Computed values

amorphous HfO2 with 6.7 OH per nm², tetrakis(ethylmethylamido)hafnium adsorbed on a full inhibitor layer of ethanol (bound by EtOH + OH* → C2H5O* + H2O; 5.9 per nm²), less one molecule per cell,, 1.19 nm² cell, gas at 10 Pa / transition-state theory on HSE06-D3(BJ)//r²SCAN+rVV10 (remark: not checked against measurements; crowded by its periodic images; one patch of a glass that a learned potential made; with estimated vibrations) / log10 of the equilibrium fractional coverage of the molecular (non-dissociated) precursor state at 250 °C, ignoring its reactions -7.1
clean (100) surface of TiN, reaction [C4H9S]* + RuCpEt(CO)2 → [C4H9S]Ru(C5H5)Et(CO)* + CO (RuCpEt(CO)2 = dicarbonyl(cyclopentadienyl)(ethyl)ruthenium) at a full inhibitor layer of butanethiol (bound by BuSH → C4H9S* + ½ H2; 5.6 per nm²), less one molecule per cell,, surface cell area 1.78 nm² / rev-vdW-DF2//r²SCAN+rVV10 (remark: not checked against measurements; other bonds change too; the reference layer relaxed to a lower form) / overall energy change of reaction from isolated reactants to isolated products 2.11 eV